When HfPbGe2O8 [P2/m] (on the lattice of HfSnGe2O8) is calculated with HSE06 hybrid DFT, the theoretical bandgap is 2.6 eV.
We ran r2SCAN+SOC on RuPt2CuAl2 [P-4m2] and found that its theoretical bandgap is 0.0 eV.